{"formula": "Rb3RhCl2F4", "sg": "C2/m, #12", "xc": "HLE17", "computed band gap Eg [eV]": 2.32}
{"formula": "SnGe3STe2Se", "sg": "P1, #1", "xc": "AM05", "E_form [eV atom⁻¹]": -0.21}
{"formula": "Ta8ScV15", "sg": "R-3m, #166", "xc": "TPSS", "electronic density of states near the Fermi level (within about 0.4 eV) [states/eV per atom]": 1.327}
{"formula": "triclinic bismuth orthoniobate", "xc": "TM", "remark": "doubtful: it includes the strain energy of another functional's geometry", "E_form [eV atom⁻¹]": -2.23}